Crystal  Space group  System  Method  Remark  Result
CoH(PF₃)₄* + H* → Co(PF₃)₄* + H₂* step on Si-terminated CoSi₂(111) bearing a H precoverage of 8.1 atoms per nm²  -  slab area 1.49 × 10⁻¹⁴ cm² per cell  harmonic transition-state theory on rev-vdW-DF2  this method missed its lab check on clean surfaces' barriers; the layer has a lower arrangement that the search missed; may be too fast, as any rise to the separated fragments isn't counted; further bonds break past the saddle  log10 of the forward rate constant in s⁻¹ at 200 °C, per site at unit coverages 1.6; log10 of the forward rate constant in s⁻¹ at 300 °C, per site at unit coverages 3.7; log10 of the forward rate constant in s⁻¹ at 400 °C, per site at unit coverages 5.2
Si  P6₃/mmc, #194  hexagonal-diamond structure, in shear on (0001) along [2-1-10], other stresses relaxed  r2SCAN meta-GGA  -  true stress in shear at 1.4% strain 0.76 GPa; true stress in shear at 3.5% strain 1.89 GPa; true stress in shear at 7% strain 3.76 GPa; true stress in shear at 10.5% strain 5.57 GPa; true stress in shear at 14% strain 7.26 GPa; true stress in shear at 17.5% strain 8.71 GPa
bixbyite In₂O₃  -  carbon substitutional on oxygen (CO)  r2SCAN meta-GGA  this charge state isn't settled  minimum C–O interatomic distance in charge state +6 1.26 Å; displacement of C from the lattice site in charge state +6 2.25 Å
gaseous ZrPhCl3  -  name: trichloro(phenyl)zirconium  binary-encounter-Bethe (BEB) theory on G0W0 levels//ωB97X-D3(BJ)  not checked against measurements  maximum total ionisation cross section by electron impact 28.3 Å²; position of the maximum in the electron ionisation cross-section 70 eV
F-terminated amorphous HfO₂ (6.7 F nm⁻²)  -  O atom (bonded to C, and to Hf of the surface) of intact adsorbed CO2, coverage = 0.84/nm2  HSE06 ΔSCF on r2SCAN+rVV10 geometries  not checked against measurements; one small patch, and a learned potential made the glass; the surface is metastable, as it has a lower form; a bond of the surface opens  chemical shift ΔE_b of the oxygen 1s binding energy relative to oxygen bonded to carbon in CO₂ vapour -0.07 eV
interstitial H near the interface of Al2O3 on cation-terminated In0.5Ga0.5As(001)  -  4.4 Å into the amorphous Al2O3 from interface 1, the upper cation-terminated (001) face of In0.5Ga0.5As against Al2O3, bonded to 1 O at charge +1, bonded to 1 Al at charge -1  HSE06 hybrid DFT  one site in one model; this method missed its lab check  one third of the trace of the 1H hyperfine tensor A, atom with the most spin, charge state 0 1437.7 MHz
(011̄2) InF₃  -  ligand transfer F* + Hhfac → hfac* + HF, which hands hfac to a top In atom (originally bonded to 6 F), periodic surface cell, 1.17 nm² in area  RPBE//r2SCAN+rVV10  r2SCAN+rVV10 missed its lab check on barriers  reverse barrier (from the adsorbed state) 0.34 eV
reaction Co(iPr-dad)2* → Co(CH3CH(CH3)NCHCNCH(CH3)CH3)(iPr-dad)* + H* on Co/Si-terminated CoSi(100) precovered with 5.1 Cl per nm²  -  1.56 nm² cell, iPr-dad: 1,4-diisopropyl-1,4-diazabutadiene  rev-vdW-DF2  this method missed its lab check on clean surfaces' barriers; the barrier may be far too high, as the path may not begin at the reactant's lowest pose; it binds differently on the clean surface  transition-state energy relative to that on the clean surface, both referenced to the gas phase 0.21 eV